First-principles data

formula	symmetry	system	method	energy relative to the unstrained cell [meV/atom]	mean in-plane stress, positive in tension [GPa]
SiO2 (silicon dioxide)	Pccn	(100)-plane biaxial strain: +1%	Vashishta (force field)	0.651	0.768